Calculated properties

r2SCAN meta-GGA run on ErNi4Cd (#216) finished: lightness in the CIE L*a*b* color space = 82, redness (a*) = 0.00, b* (CIELAB color) = 14, CIELAB chroma C* = 14
r2SCAN meta-GGA run on Ba2CuZn3 (#69) finished: lightness in the CIE L*a*b* color space = 87, redness (a*) = -3, b* (CIELAB color) = 12, CIELAB chroma C* = 13
r2SCAN meta-GGA run on Ca4ZnGa2 (#166) finished: lightness in the CIE L*a*b* color space = 76, redness (a*) = -3, b* (CIELAB color) = -3, CIELAB chroma C* = 4
r2SCAN meta-GGA run on LaCuBN (#129) finished: lightness in the CIE L*a*b* color space = 65, redness (a*) = 17, b* (CIELAB color) = 12, CIELAB chroma C* = 21
r2SCAN meta-GGA run on Ba2Pd4CuSn3 (#115) finished: lightness in the CIE L*a*b* color space = 77, redness (a*) = 0.00, b* (CIELAB color) = 11, CIELAB chroma C* = 11
r2SCAN meta-GGA run on Sc6IrSe2 (#189) finished: lightness in the CIE L*a*b* color space = 77, redness (a*) = 3, b* (CIELAB color) = 16, CIELAB chroma C* = 17
r2SCAN meta-GGA run on Mn3Sn (Fm-3m) finished: lightness in the CIE L*a*b* color space = 72, redness (a*) = -1, b* (CIELAB color) = 2, CIELAB chroma C* = 2
r2SCAN meta-GGA run on Mg3Pt12Ga (#123) finished: lightness in the CIE L*a*b* color space = 84, redness (a*) = -4, b* (CIELAB color) = 0.00, CIELAB chroma C* = 4